(11$\bar{2}$0) Ni1 O6 Ru1 Sr1 surface (P312, No. 149), 7.5 Å thick film
functional: HSE06 hybrid DFT
remark: doubtful
maximum local spin moment: 1.974 μ_B

Cs2Rb2OBr2 (I4/mmm), neutral Cu interstitial, 35-atom cell
functional: r2SCAN meta-GGA
theoretical width of the largest electronic gap close to E$_{F}$: 1.356 eV
theoretical E$_{gap}$ (HOMO-LUMO): 0.000 eV

Pt8Sb (I4/mmm), neutral Pt vacancy (next to 11 Pt and 1 Sb), 27-atom cell, Sb-rich
functional: DFT (PBEsol)
formation enthalpy: 0.9 eV

(110) full-Heusler CrCo$_{2}$Ge surface, 8.0 Å thick film
functional: SevenNet-0 (machine-learned potential)
surface energy: 1.5 J/m^2